{"compound": "the gas-phase dissociation TaOI → TaI + O", "method": "ωB97M-V//ωB97X-D3(BJ)", "remark": "not checked against measurements; a ground state's spin is unsure", "bond dissociation energy D_0 [eV]": 8.24}
{"compound": "clean Mo(110)", "system": "reaction C2H5S* → C2H4 + SH* at a full inhibitor layer of diethyl sulfide (bound by Et2S → C2H5S* + C2H5*; 2.6 per nm²), surface cell area 1.54 nm²", "method": "rev-vdW-DF2//r2SCAN+rVV10", "remark": "r2SCAN+rVV10 missed its lab check on layers' densities and losses; a higher saddle may lie on the way; the reference surface relaxed to a lower form; the saddle may be that of another motion", "kinetic barrier [eV]": 1.35}
{"compound": "gas-phase reaction Sb(nPr)Cl2 → SbCl2 + nPr", "method": "ωB97M(2)//PBE0-D3(BJ)", "bond dissociation enthalpy, ΔH_298 [kJ/mol]": 245.3}
{"compound": "Al", "space_group": "Fm-3m", "system": "under (111)[11-2] shear, all other stress components relaxed", "method": "DFT-PBEsol", "τ_true(γ = 1.4%) [GPa]": 0.41, "τ_true(γ = 3.5%) [GPa]": 1.01, "τ_true(γ = 7%) [GPa]": 1.96, "τ_true(γ = 10.5%) [GPa]": 2.59, "τ_true(γ = 14%) [GPa]": 3.03}
{"compound": "tetragonal (P42/nmc) phase of HfO2 doped with Ca on 3.12% of cation sites, with 1.56% of the O sites vacant for charge compensation", "system": "epitaxial constraint: polar phase (111), biaxial strain +3%, orientation of lowest energy for this phase, 1 SQS, Hf31CaO63", "method": "DFT (LDA)", "remark": "the same calculation in r2SCAN+rVV10 missed its lab check; the tetragonal cell is distorted, and is tetragonal only on average", "⟨ε^S⟩, static relative permittivity": 25.0, "static εzz at fixed strain, z along the film normal and the fourfold axis at about 55° to z": 22.1, "lowest principal static κ at fixed strain": 21.1, "intermediate principal clamped static permittivity ε^S": 24.6, "largest principal low-frequency dielectric constant, clamped (fixed strain)": 29.3}
{"compound": "Si–Si bond breaking by F⁻ attack on Si(OH)3-SiH3 in water (cluster model for Si)", "system": "2 extra explicit H2O, [etchant] = 1 M, associative pathway", "method": "r2SCAN-D4/SMD//B3LYP-D4", "remark": "this method missed its lab check; B3LYP-D4 and ωB97M-V disagree, so the saddle may be misplaced", "effective activation Gibbs energy at 25 °C (maximum rise above the lowest preceding minimum, reactants included) [kJ/mol]": 42.6, "log10 of the Eyring rate constant per bond (s⁻¹) at 25 °C and 1 M etchant": 5.3}
{"compound": "amorphous SiO2 with 4.1 OH/nm²", "system": "reaction O-H* + Ru(EtCp)(NC4H4) → O-Ru(EtCp)* + pyrrole (Ru(EtCp)(NC4H4) = (ethylcyclopentadienyl)(pyrrolyl)ruthenium) at a full inhibitor layer of acetic acid (bound by AcOH + OH* → C2H3O2* + H2O; 3.4 per nm²), 1.45 nm² supercell, gas pressure 10 Pa", "method": "transition-state theory on ωB97M-V//r2SCAN+rVV10", "remark": "not checked against measurements; from a constrained structure, not a true saddle; one patch of a glass that a learned potential made; the separated products may be too high; the slab has a lower form; with estimated vibrations", "log10 of the net rate per site in s⁻¹ at 150 °C, ignoring competing reactions": -23.7, "log10 of the net rate per site in s⁻¹ at 250 °C, ignoring competing reactions": -19.6, "log10 of the net rate per site in s⁻¹ at 350 °C, ignoring competing reactions": -16.8}
{"compound": "the reaction MoOI2* → MoI2* + O* on Si-terminated hexagonal MoSi2(10-11)", "method": "RPBE//rev-vdW-DF2", "remark": "this method puts whole depositions too far uphill", "reaction energy E_rxn, non-interacting separate adsorbates [eV]": -0.01}
{"compound": "an isolated pair of neutral S and Sr atoms", "system": "lowest electronic state found, relative to the separate atoms", "method": "scalar-relativistic LDA", "remark": "not checked against measurements", "interatomic potential at 0.2 Å [eV]": 11149.1, "interatomic potential at 0.25 Å [eV]": 6829.2, "interatomic potential at 0.3 Å [eV]": 4448.1, "interatomic potential at 0.35 Å [eV]": 3065.8, "interatomic potential at 0.4 Å [eV]": 2212.1, "interatomic potential at 0.45 Å [eV]": 1621.8}
{"compound": "amorphous Si2N2O with 1.7 NH2, 3.4 OH and 3.4 NH per nm²", "system": "inhibitor layer of (dimethylamino)trimethylsilane (bound by SiMe3(NMe2) + H* → SiC3H9* + C2H7N), 1.18 nm² cell", "method": "HSE06-D3(BJ)//r2SCAN+rVV10", "remark": "r2SCAN+rVV10 missed its lab check on layers' densities and losses; one patch of a glass that a learned potential made; the slab has a lower form", "areal density at saturation (limit: no sites left, or further molecules bound more than 0.6 eV less strongly than the first) [molecules per nm²]": 2.5}
{"compound": "vapor-phase conversion of Al(CH3)2Cl and AlH3 into AlH(CH3)Cl and AlH2(CH3) by exchange of ligands", "method": "ωB97X-D3(BJ)", "r(Al–H) for the bond formed in the first product [Å]": 1.58, "Mayer bond order of the new Al-H bond in the first product": 0.95, "Hirshfeld partial charge on the Al atom of the first product [e]": 0.55, "length of the newly formed Al–C bond in the second product [Å]": 1.95, "Mayer bond order of the new Al-C bond in the second product": 1.07, "charge on the aluminum centre in the second product by Hirshfeld partitioning [e]": 0.52}
{"compound": "amorphous In2O3 with one O atom replaced by N", "system": "O site, originally CN = 4 with r(O–In) = 2.06, 2.08, 2.19, 2.24 Å", "method": "DD-PBE0", "remark": "a learned potential made the glass; not checked against measurements, and a related check on crystals missed; a single hole may be bound too weakly; one site in one model", "effective U of the defect [eV]": -0.38}
{"compound": "one H2 molecule on free-standing monolayer 1H-MoS2 with one Mo vacancy", "system": "physically adsorbed", "method": "r2SCAN+rVV10", "remark": "the molecule can also react with the sheet", "COM–sheet midplane separation [Å]": 4.68, "lateral offset d∥ of the centre of mass relative to the defect centre [Å]": 0.06, "acute angle between the molecule's axis and the sheet's normal [degrees]": 5, "Bader net charge Q_mol on the molecule [e]": 0.00, "d_min(H_mol–S_sheet) [Å]": 3.32, "H-H bond length in the molecule [Å]": 0.743}
{"compound": "hydroxyl-covered (0001) face of alpha-Al2O3 with 15.3 bridged OH groups/nm²", "system": "band of the Al-O stretch of OH bonded to two Al (mixed with the bend of OH bonded to two Al; motion of the slab's own bonds; the higher in wavenumber of 2 such; one mode per cell) at the reacting site after the step O-H* + MoOCl4 → O-MoOCl3* + HCl, 1.4 nm² surface cell", "method": "r2SCAN+rVV10", "remark": "not checked against measurements; the product may have lower forms; less sure, as it couples to atoms that were held", "IR band intensity per simulation cell (electric field along the surface normal) [km/mol]": 4.1}
{"compound": "AlH3(N(CH3)3) on the (0001) surface of ruthenium", "method": "detailed balance with unit sticking on rev-vdW-DF2", "remark": "this method missed its lab check on binding energies", "common logarithm of the desorption rate coefficient k_des in s⁻¹ at 200 °C": -26.0, "common logarithm of the desorption rate coefficient k_des in s⁻¹ at 300 °C": -18.5, "common logarithm of the desorption rate coefficient k_des in s⁻¹ at 400 °C": -13.2}
{"compound": "w-Al0.75Sc0.25N:Ga with Ga at 25% of cation sites", "system": "fully relaxed, single Al24Sc12Ga12N48 SQS, single domain", "method": "r2SCAN+rVV10", "remark": "not checked against measurements", "C11 [GPa]": 321, "C12 [GPa]": 146, "C13 [GPa]": 126, "C33 [GPa]": 263, "C44 [GPa]": 96}
{"compound": "2H-MoTe2", "space_group": "P63/mmc", "system": "interstitial Zn", "method": "DD-RSH-CAM", "r_min(Zn–Te), charge state q = +2 [Å]": 2.76, "r_min(Zn–Te), charge state q = +1 [Å]": 2.78, "r_min(Zn–Te), charge state q = 0 [Å]": 2.79}
{"compound": "Si-H bond breaking by aqueous OH⁻ etchant on silicon (Si(SiH3)(OH)2-H cluster model)", "system": "3 extra explicit H2O, [etchant] = 1 M, associative pathway", "method": "DLPNO-CCSD(T)/CBS//B3LYP-D4 plus ωB97M-V/SMD solvation", "remark": "this method missed its lab check; the change with temperature is unreliable", "log10 of the Eyring rate constant per bond (s⁻¹) at 80 °C and 1 M etchant": 5.5}
{"compound": "w-AlN:La with La at 16.7% of cation sites", "system": "(0001)-oriented film at +1% biaxial strain, single Al40La8N48 special quasirandom structure, lowest unconstrained polarization-switching path found for 48 formula units", "method": "DFT-r2SCAN", "remark": "not checked against measurements", "polarization switching barrier [meV per formula unit]": 42.8}
{"compound": "interstitial H in amorphous In-Ga-Zn oxide (In:Ga:Zn = 2:1:3)", "system": "162-atom sample no. 4", "method": "DD-PBE0", "remark": "a learned potential made the glass; not checked against measurements", "charge transition level ε(+1/-1) below the CBM using the lowest-energy site of each charge state (-1 state restricted to the hydride) [eV]": -0.74, "(+1/-1) charge transition level below the conduction band minimum, between the most stable site of each charge state [eV]": -0.42}
{"compound": "initially bare anatase TiO2(101), after adsorbing 1.7 HCl per nm²", "system": "1.16 nm² cell", "method": "RPBE//r2SCAN+rVV10", "change in the vacuum level from the unmodified surface, with potentials aligned deep in the slab [eV]": 0.47}
{"compound": "amorphous InGaZnO4 with a low mass density of 4.75 g cm⁻³", "system": "O atom (bonded to 2 In and 1 Ga; 3.81 Å from the defect) at an O vacancy holding one H (charge +1; as H on metal; the missing O was bonded to 1 Ga and 2 Zn; nearest metals Ga at 1.8 Å, Zn at 2.1 Å, Zn at 2.8 Å, In at 3.1 Å and Ga at 3.7 Å)", "method": "HSE06 on r2SCAN geometries", "remark": "such values missed their lab check; a learned potential made the glass; the sign means little, as η is near 1", "¹⁷O quadrupolar coupling constant C_Q [MHz]": -4.30}
{"compound": "clean Rh(111)", "system": "O atom (bonded to S, and to Rh of the surface) of intact adsorbed SOCl2, coverage = 1.01/nm2", "method": "RPBE ΔSCF on r2SCAN+rVV10 geometries", "remark": "at best metastable, as a reacted form is lower", "O 1s core-level binding energy (CLBE, Fermi-level reference, aligned to one measured peak) [eV]": 530.92}
{"compound": "SeBr⁺ + NH2⁻ channel in the electron-impact ion-pair dissociation of gas-phase SeBr(NH2)", "method": "CCSD(T)//ωB97X-D3(BJ)", "remark": "not checked against measurements", "thermochemical threshold at 0 K [eV]": 10.91}
{"compound": "CCN* dissociation to C2* + N* on Si-terminated IrSi(011) (cell axes ordered b < a < c)", "method": "RPBE//rev-vdW-DF2", "remark": "not checked against measurements", "reaction energy E_rxn, non-interacting separate adsorbates [eV]": 1.43}
{"compound": "decomposition of chemisorbed or physisorbed CH3N(CH2)CH2CHN(CH3)CH3 to surface-bound CH3N(CH2)CH2CHN(CH2)CH3 and H on Co/Si-terminated CoSi(100)", "method": "rev-vdW-DF2", "remark": "not checked against measurements", "reaction energy E_rxn, non-interacting separate adsorbates [eV]": 0.41}
{"compound": "gas-phase reaction NCCHO → HCO + CN", "method": "r2SCAN+rVV10//PBE0-D3(BJ)", "remark": "not checked against measurements", "reaction enthalpy at 298 K [kJ/mol]": 426.0}
{"compound": "gaseous GeH2(NCMe)", "system": "name: (acetonitrile)dihydridogermanium", "method": "B2GP-PLYP-D3(BJ)//ωB97X-D3(BJ)", "remark": "not checked against measurements", "ionisation energy (vertical) [eV]": 7.67, "adiabatic ionisation potential (AIP) [eV]": 7.03, "adiabatic electron affinity (AEA) with the anion as a loose complex of fragments [eV]": 0.80, "anion VDE (anion is a weakly bound complex of fragments) [eV]": 1.49}
{"compound": "amorphous phase of In-Ga-Zn-O with 4:1:1 cation stoichiometry", "system": "In atom (bonded to 5 O at 2.05 to 2.31 Å), defect-free quenched configuration #2", "method": "HSE06 on r2SCAN geometries", "remark": "such values missed their lab check, which had only other elements; a learned potential made the glass", "¹¹⁵In nuclear quadrupole coupling constant (C_Q) [MHz]": -187}
{"compound": "bare Cu(111)", "system": "Cl atom (bonded to Al, and to Cu of the surface) of intact adsorbed AlMe2Cl, coverage 1.14 per nm²", "method": "PBEsol ΔSCF on r2SCAN+rVV10 geometries", "remark": "not checked against measurements", "core-level Cl 2p3/2 binding-energy shift (relative to Cl bonded to Al in gaseous AlMe2Cl, after adding the adsorbate-free surface's work function) [eV]": -1.96}
{"compound": "thermal (plasma-free) ALD of Ir on Ir(111), IrF6 + HCHO chemistry", "system": "doses: 10 Pa for 2 s then 100 Pa for 10 s, with 5 s purges", "method": "a mean-field microkinetic model on r2SCAN+rVV10//rev-vdW-DF2 (worse than guessing on published processes)", "remark": "this model missed its lab check; no growth of Ir, with solid C favoured; that may be false, as this functional puts deposition too far uphill", "net Ir gain per ALD cycle at a substrate temperature of 100 °C [atoms/nm²]": 0.00}
{"compound": "zincite (ZnO)", "system": "N-Cu pair (N_O–Cu_Zn), charge +2, spin 1, about Cs symmetry, nucleus: Zn with 4 O at 1.92 to 2.11 Å, 2.72 Å from the atom with the most spin, mean of 2 alike", "method": "DD-PBE0 on HSE06 geometries", "zinc-67 nuclear quadrupole coupling constant (NQCC) [MHz]": 32.2, "Voronoi atomic spin population ρ [electrons]": 0.010}